Calculated properties

Q: What does ωB97M-V//r2SCAN+rVV10 give for the reaction H2(g) + CH3* → H* + CH4(g) (exchange with a surface group; the molecule's H atom bonds to the surface group's C atom, and the rest of the molecule stays on the surface) at a surface Ga atom on otherwise clean GaN(10-10) (a neighbouring N bears H, 1.32 nm² cell) (remark: not checked against measurements)?
A: The transition-state energy relative to the adsorbed state is 1.38 eV, the ETS relative to separated reactants is 1.19 eV, the Ea,rev (from adsorbed products) is 1.14 eV and the energetic span of the reaction path, desorption included (largest rise from any state to a later one) is 1.38 eV.

Task: estimate the HSE06 result for the Al(Si)–H(i) complex in 4H-CSi (4H polytype, charge -1, spin 1/2, on the quasi-cubic site of Si, about Cs symmetry, nucleus: Al with 4 C at 1.97 to 1.99 Å, part of the defect, 2.38 Å from the atom with the most spin) (remark: this charge is never the stable one; the isotropic part lacks core polarization).
Answer: ²⁷Al isotropic hyperfine coupling constant 26.9 MHz and axial hyperfine coupling constant b of ²⁷Al with A∥ = a + 2b 1.90 MHz

Q: What does PBEsol give for interstitial Cu in θ-Al2O3 (C2/m) (in the lowest form on its migration path) (remark: not checked against measurements)?
A: The relaxation volume in charge state +1 with the Fermi level at the valence band maximum is 12.1 Å³ and the defect relaxation volume in charge state +1 at EF = E_CBM is 19.3 Å³.

Task: estimate the optB88-vdW//r2SCAN+rVV10 result for the reaction HfI4 → HfI4* (between the inhibitors) at a full inhibitor layer of 3-hexyne (bound by hexyne → C6H9* + ½ H2; 3.2 per nm²), less one molecule per cell, on bare ruthenium(0001) (1.57 nm² supercell) (remark: not checked against measurements; the inhibitors move aside, over an unknown barrier; the top may be a constrained point on the way into the layer).
Answer: ETS relative to the separated reactants -0.20 eV and ΔE‡ (from the adsorbed state) 0.47 eV

Task: estimate the r²SCAN result for the 180° domain wall on (100) in polar orthorhombic (Pca21) HfO2 (with the tetragonal pattern kept and the polar layers in register, at +2% biaxial strain across the polar axis) (remark: not checked against measurements).
Answer: domain wall formation energy (DWE) 188.6 mJ/m², barrier for rigid one-step wall motion, O staying in its cation tetrahedron 126.5 mJ/m² and polarization change across the domain wall, O staying in its cation tetrahedron 87.5 μC/cm2

Q: What does rev-vdW-DF2//r2SCAN+rVV10 give for the reaction O-Mg(C5H5)* + H2O → O-Mg(OH)* + CpH (co-reactant's ligand exchange; following O-H* + MgCp2 → O-Mg(C5H5)* + CpH; the grafted Mg is bonded to one O and one OH of the surface) on SiO2(101) surface (α-cristobalite) bearing 4.9 OH/nm² as single silanols (1.63 nm² surface cell) (remark: not checked against measurements)?
A: The precursor-state adsorption energy before reaction (negative = bound) is -0.93 eV, the energy of the separated products relative to the separated reactants is -0.21 eV, the reaction energy from separated reactants to adsorbed products, before desorption is -0.80 eV and the energy required to desorb the gaseous product is 0.60 eV.

Q: What does B2GP-PLYP-D3(BJ)//ωB97X-D3(BJ) give for the gas-phase dissociation La(SH)2 → La(SH) + SH (remark: not checked against measurements)?
A: The bond strength (BDE, 0 K) is 3.85 eV.

Task: estimate the transition-state theory with Eckart tunneling on ωB97M-V//ωB97X-D3(BJ) result for the gas-phase oxidative addition Mo(CO)5 + SiH4 → MoH(SiH3)(CO)5 (remark: this method missed its lab check on rates; a far lower saddle may exist; may be far slower at low pressure).
Answer: log₁₀[k∞(100 °C)/(cm³ molec⁻¹ s⁻¹)] -15.7, log₁₀[k∞(200 °C)/(cm³ molec⁻¹ s⁻¹)] -15.1, log₁₀[k∞(300 °C)/(cm³ molec⁻¹ s⁻¹)] -14.6 and log₁₀[k∞(400 °C)/(cm³ molec⁻¹ s⁻¹)] -14.2

Q: What does r2SCAN+rVV10 give for the etch step (*N)Si(OH)3 + HCOOH(g) → *NH + Si(OCHO)(OH)3(g) (HCOOH breaking the last Si-N back bond; once the site has reacted with 2 H2O) on β-Si3N4(0001) with 6.0 NH2 and 6.0 NH per nm² (1.50 nm² cell) (remark: this method missed its lab check on barriers)?
A: The ΔE‡ relative to the adsorbed state is 1.61 eV, the transition state energy with respect to the separated reactants is 0.67 eV and the reverse activation barrier relative to the adsorbed products is 1.89 eV.

Q: What does r2SCAN on HSE06 geometries give for the C(Si)–Cr(i) complex in diamond cubic Si (charge 0, spin 2, about Cs symmetry, nucleus: C with 3 Si at 1.91 to 1.94 Å and 1 Cr at 2.08 Å, part of the defect, 2.08 Å from the atom with the most spin)?
A: The Voronoi atomic spin population ρ is -0.043 electrons.

Task: estimate the transition-state theory on optB88-vdW//r2SCAN+rVV10 result for the reaction HfCp(NMe2)3 → Hf(C5H5)(NMe2)2* + NMe2* (HfCp(NMe2)3 = (cyclopentadienyl)tris(dimethylamido)hafnium) at a full inhibitor layer of acetylacetone (enol) (bound by Hacac → C5H7O2* + ½ H2; 2.7 per nm²) on bare tungsten(110) (at a gas pressure of 10 Pa, in a 1.48 nm² simulation cell) (remark: not checked against measurements; from a constrained structure, not a true saddle; the final products' energy is unknown; with estimated vibrations).
Answer: log10 of the net rate per site in s⁻¹ at 150 °C, for this reaction in the absence of competing ones -67.9, log10 of the net rate per site in s⁻¹ at 250 °C, for this reaction in the absence of competing ones -56.3 and log10 of the net rate per site in s⁻¹ at 350 °C, for this reaction in the absence of competing ones -48.4

Task: estimate the HSE06 result for self-trapped holes (peroxide, charge state +2) in amorphous In-Ga-O (In:Ga = 1:2) (on atoms up to a few Å from a valence-band-edge O atom initially bound to Ga at 1.80 Å and to In at 2.13 and 2.20 Å) (remark: a learned potential made the glass; not checked against measurements, and a related check on crystals missed; one site in one model).
Answer: E_CBM - E(+2/0) 1.69 eV and E(+2/0) - E_VBM 1.18 eV

Q: What does B2GP-PLYP-D3(BJ)//ωB97X-D3(BJ) give for gaseous Ir(C2H4) (name: (ethylene)iridium) (remark: not checked against measurements; a ground state's spin is unsure)?
A: The electron affinity (adiabatic) is 0.45 eV and the vertical photodetachment energy of the anion is 0.45 eV.

Task: estimate the r²SCAN result for an In atom (bonded to 5 O; 3.74 Å from the defect) at an O vacancy (charge +2; the missing O was bonded to 2 Ga and 1 Zn; nearest metals Zn at 2.8 Å, Ga at 3.0 Å, Ga at 3.1 Å, Ga at 3.1 Å and Zn at 3.1 Å) in low-density non-crystalline InGaZnO4 (mass density 5.24 g/cm³) (remark: not checked against measurements; a learned potential made the glass; includes a lasting rearrangement of the glass; without the cell's charged background, about 0.2 eV higher per unit of positive charge; with the core hole its sign may differ).
Answer: In 1s binding energy shift without final-state effects, relative to the In average in the defect-free film 0.03 eV and In 1s binding energy shift without final-state effects, relative to the same atom in the absence of the defect -0.27 eV

Q: What does rev-vdW-DF2 give for the reaction SiClN(C(CH3)(NCH3))(CH3)* → Me-amd* + SiCl* on Sc/Si-terminated ScSi(010) (axes c < a < b) (Me-amd: N,N'-dimethylacetamidinate) (remark: not checked against measurements; the program warned about an electronic state; a bond is so stretched that an adsorbate may be little more than its pieces)?
A: The ΔEr (each adsorbed species calculated separately) is -1.05 eV.

Task: estimate the PBE0-D3(BJ) result for the gas-phase reaction IrCp(CO)(OH2) → IrCp(CO) + H2O.
Answer: initial-state Ir-O bond length for the ligand that is lost 2.183 Å, summed Wiberg-Mayer bond order to the departing ligand 0.29, relaxed bond stiffness (inverse compliance) of the bond being cleaved 115 N/m, Bader charge of the leaving ligand in the reactant 0.11 e and bond snapping energy (electronic, unrelaxed fragments) 109 kJ mol⁻¹